Simulation summary

Within MACE-MPA-0+D3(BJ) (machine-learned potential), MgIn2SeSTe2 [No. 1] (P1 chemical order, 50% hetero-pairs) is found to have an E_rel (reference: P1 ordering, 67% unlike pairs) of 6.621 meV per atom.